Calculated properties

At the RPBE//r2SCAN+rVV10 level, the reaction O(g) → O(surface) on Cu(111) + 6.1 O/nm² (adsorbed on the bare surface) (0.66 nm² cell) (remark: r2SCAN+rVV10 missed its lab check) shows a coverage-averaged reaction energy, 0 → this coverage of -3.97 eV.